Task: estimate the PBEsol result for an Ir(Cr)^× center in Ti2CrIr in P4/mmm, tetragonal (relative to the pure elements, supercell of 32 atoms).
Answer: formation energy -1.9 eV

Task: estimate the PBEsol result for a Va(Mn)^× center (site 1 of 5) in TiMn3 in P3m1, trigonal (manganese-rich, 36 atoms/cell).
Answer: formation energy 3.1 eV

Task: estimate the rMS-RPBEl result for a C(i)^× center in NaBa3Ru2O9 in P-3m1, trigonal (relative to the pure elements, supercell of 30 atoms) (remark: doubtful: it includes the strain energy of another functional's geometry).
Answer: formation energy 1.5 eV

Task: estimate the PBEsol result for a Va(S)^× center (next to 3 Hg and 1 Mg) in MgHg3Zn2S6 in Cm, monoclinic (relative to the pure elements, supercell of 36 atoms).
Answer: formation energy 1.5 eV

Task: estimate the PBEsol result for a Va(La)^× center in LaScAl2 in Fm-3m, cubic (relative to the pure elements, supercell of 32 atoms).
Answer: formation energy 1.1 eV

Task: estimate the PBEsol result for a Se(S)^× center in Al2S2Se in I41md, tetragonal (relative to the pure elements, supercell of 40 atoms).
Answer: formation energy 0.5 eV

Q: What does PET-OMat-S (machine-learned potential) give for a Va(Sb)^× center (site 3 of 7) in In2Ga5Sb7 in P1, triclinic (relative to the pure elements, supercell of 28 atoms)?
A: The formation energy is 2.0 eV.

Task: estimate the optB88-vdW result for a neutral Ag-on-Cu antisite in AgCu2VSe4 in P-42m (32-atom cell, from the pure elements) (remark: doubtful: it includes the strain energy of another functional's geometry).
Answer: formation energy 0.7 eV

Q: What does AM05 give for a Va(Cu)^× center in CuNiIrS4 in Imma, orthorhombic (relative to the pure elements, supercell of 28 atoms) (remark: doubtful: it includes the strain energy of another functional's geometry)?
A: The formation energy is 1.0 eV.

Q: What does rVV10 give for a S(Se)^× center (site 2 of 8) in TiSn4S2Se8 in P3m1, trigonal (relative to the pure elements, supercell of 60 atoms) (remark: doubtful: the cells may differ in a second way, such as a distortion that only some of them made, so their differences needn't come from the stated change)?
A: The formation energy is -0.4 eV.

Q: What does HSE06 give for a Va(Rh)^× center in half-Heusler HfRhAs (relative to the pure elements, supercell of 24 atoms) (remark: doubtful: it includes the strain energy of another functional's geometry)?
A: The formation energy is 3.4 eV.

Task: estimate the BEEF-vdW result for a Va(F)^× center (2-fold site) in Ra2MgF6 in I4/mmm, tetragonal (relative to the pure elements, supercell of 45 atoms) (remark: doubtful: it includes the strain energy of another functional's geometry).
Answer: formation energy 6.8 eV